First-principles data

Task: estimate the PET-OMat-S (machine-learned potential) result for tetragonal STO in I4/mcm ((001) in-plane biaxial strain of +0.75%).
Answer: energy relative to the unstrained cell 1.237 meV/atom and mean in-plane stress, positive in tension 2.049 GPa

Q: What does PET-MAD-S 1.6 (machine-learned potential) give for Mo3WN4 in P63mc (+2% biaxial (0001) strain at constant perpendicular cell length)?
A: The energy relative to the unstrained cell is 14.73 meV/atom and the mean in-plane stress, positive in tension is 11.33 GPa.

Q: What does Stillinger-Weber (force field) give for ZnCdSSe in Pmm2 ((010) in-plane biaxial strain of +1%)?
A: The energy relative to the unstrained cell is 1.990 meV/atom and the mean in-plane stress, positive in tension is 1.342 GPa.

Q: What does PET-OMat-S (machine-learned potential) give for ZrNbTaHfO8 in Cmm2 (+3% uniaxial deformation along [100])?
A: The energy relative to the unstrained cell is 11.36 meV/atom and the uniaxial stress, positive in tension is 9.306 GPa.

Task: estimate the PET-OMat-S (machine-learned potential) result for V3Ti3C2N4 in C2/m ((001) in-plane biaxial strain of +1.2%).
Answer: energy relative to the unstrained cell 4.315 meV/atom and mean in-plane stress, positive in tension 6.016 GPa

Task: estimate the LDA result for Ba2LaSbO6 in R-3 (-1% biaxial strain in the (0001) plane).
Answer: energy relative to the unstrained cell 2.278 meV/atom and mean in-plane stress, positive in tension -2.170 GPa

Task: estimate the PBEsol result for Cd4HgSe5 in I-4m2 (+3% biaxial strain in the (100) plane).
Answer: energy relative to the unstrained cell 11.59 meV/atom and mean in-plane stress, positive in tension 2.271 GPa

Q: What does MACE-MPA-0 (machine-learned potential) give for a two-dimensional structure of SnHfZr2Te8 (biaxial in-plane strain ε = -0.8%)?
A: The energy relative to the unstrained cell is 0.848 meV/atom and the mean in-plane stress, positive in tension is -0.353 N/m.

Q: What does PET-MAD-S 1.6+D3(BJ) (machine-learned potential) give for anatase (titania) ((001) in-plane biaxial strain of +2%)?
A: The energy relative to the unstrained cell is 8.210 meV/atom and the mean in-plane stress, positive in tension is 5.833 GPa.

Task: estimate the PBE result for SnSiO4 in P21 (+1.5% uniaxial strain along [001], other dimensions held).
Answer: energy relative to the unstrained cell 0.520 meV/atom and uniaxial stress, positive in tension 0.510 GPa

Task: estimate the PBE result for 4H-silicon carbide in P63mc ((0001) in-plane biaxial strain of -1.5%).
Answer: energy relative to the unstrained cell 8.948 meV/atom and mean in-plane stress, positive in tension -9.288 GPa

Q: What does SevenNet-0 (machine-learned potential) give for Si5CGe4 in R3m ((0001) in-plane biaxial strain of +1%)?
A: The energy relative to the unstrained cell is 1.091 meV/atom and the mean in-plane stress, positive in tension is 0.884 GPa.

Task: estimate the EAM (force field) result for rhenium (Re) in P63/mmc (+3% uniaxial deformation along [0001]).
Answer: energy relative to the unstrained cell 23.30 meV/atom and uniaxial stress, positive in tension 17.01 GPa

Q: What does MACE-MPA-0 (machine-learned potential) give for ZnCdSe2 in P-4m2 ((001) in-plane biaxial strain of +1%)?
A: The energy relative to the unstrained cell is 0.759 meV/atom and the mean in-plane stress, positive in tension is 0.453 GPa.

Task: estimate the WC result for rock salt zinc(II) oxide ((001) in-plane biaxial strain of +0.5%) (remark: doubtful: it includes the strain energy of another functional's geometry).
Answer: energy relative to the unstrained cell 0.599 meV/atom

Q: What does EAM (force field) give for CsCl-type AuMg (+3% biaxial (111) strain at constant perpendicular cell length)?
A: The energy relative to the unstrained cell is 22.99 meV/atom and the mean in-plane stress, positive in tension is 5.891 GPa.

Task: estimate the PET-OMat-S (machine-learned potential) result for Mg3Zn5SSe7 in Pm (+3% biaxial strain in the (010) plane, other dimensions held).
Answer: energy relative to the unstrained cell 15.80 meV/atom and mean in-plane stress, positive in tension 3.254 GPa

Task: estimate the EAM (force field) result for purple plague (AuAl2) in Fm-3m (+1.6% uniaxial strain along [001], other dimensions held).
Answer: energy relative to the unstrained cell 0.708 meV/atom and uniaxial stress, positive in tension 0.708 GPa

Q: What does PBEsol give for a sheet of BiSbSe3 (+4% biaxial strain in its plane)?
A: The energy relative to the unstrained cell is 22.84 meV/atom and the mean in-plane stress, positive in tension is 3.083 N/m.

Q: What does PBE give for Ge3Si in C2/m ((001) in-plane biaxial strain of -3%)?
A: The energy relative to the unstrained cell is 19.48 meV/atom and the mean in-plane stress, positive in tension is -4.705 GPa.

Q: What does MACE-MPA-0 (machine-learned potential) give for MnLi2Cl4 in Fmmm ((001) in-plane biaxial strain of +1.5%)?
A: The energy relative to the unstrained cell is 1.733 meV/atom and the mean in-plane stress, positive in tension is 0.884 GPa.

Q: What does PBEsol+D3(BJ) give for GaInSe2 in R3m ((0001) in-plane biaxial strain of -1.6%)?
A: The energy relative to the unstrained cell is 4.448 meV/atom and the mean in-plane stress, positive in tension is -1.712 GPa.

Q: What does PBEsol give for Cd5S3Se2 in R3m ((0001) in-plane biaxial strain of +2%)?
A: The energy relative to the unstrained cell is 5.995 meV/atom and the mean in-plane stress, positive in tension is 1.828 GPa.

Q: What does SevenNet-0 (machine-learned potential) give for MoWN2 in Pmm2 (-1.5% uniaxial deformation along [100])?
A: The energy relative to the unstrained cell is 2.325 meV/atom and the uniaxial stress, positive in tension is -4.846 GPa.

Task: estimate the PET-OMat-S (machine-learned potential) result for Ni5PdFeMn in Amm2 (+3% biaxial (001) strain at constant perpendicular cell length).
Answer: energy relative to the unstrained cell 23.64 meV/atom and mean in-plane stress, positive in tension 9.989 GPa

Task: estimate the MACE-MPA-0+D3(BJ) (machine-learned potential) result for Zn5CdS4Se2 in P3m1 (+1.6% uniaxial deformation along [1-100]).
Answer: energy relative to the unstrained cell 1.218 meV/atom and uniaxial stress, positive in tension 1.135 GPa

Task: estimate the PBE result for GaIn3As2Sb2 in P-4m2 ((001) in-plane biaxial strain of +1.5%).
Answer: energy relative to the unstrained cell 2.688 meV/atom and mean in-plane stress, positive in tension 0.882 GPa

Task: estimate the PBEsol result for In3GaO6 in Pm (+1% uniaxial deformation along [100]).
Answer: energy relative to the unstrained cell 0.550 meV/atom and uniaxial stress, positive in tension 1.532 GPa

Task: estimate the PET-OMat-S (machine-learned potential) result for AlSc2Y3N6 in P3m1 (-1.2% uniaxial deformation along [11-20]).
Answer: energy relative to the unstrained cell 1.476 meV/atom and uniaxial stress, positive in tension -3.141 GPa

Task: estimate the rigid-ion Morse (force field) result for BaSrTi2O6 in Fm-3m (-1.5% biaxial strain in the (001) plane).
Answer: energy relative to the unstrained cell 4.229 meV/atom and mean in-plane stress, positive in tension -3.710 GPa

Q: What does SevenNet-l3i5 (machine-learned potential) give for WTiCN in P-3m1 (+1.5% biaxial strain in the (0001) plane)?
A: The energy relative to the unstrained cell is 8.224 meV/atom and the mean in-plane stress, positive in tension is 8.330 GPa.

Q: What does PBEsol give for In3GaP4 in P-43m (-3.6% uniaxial strain along [110])?
A: The energy relative to the unstrained cell is 10.05 meV/atom and the uniaxial stress, positive in tension is -3.725 GPa.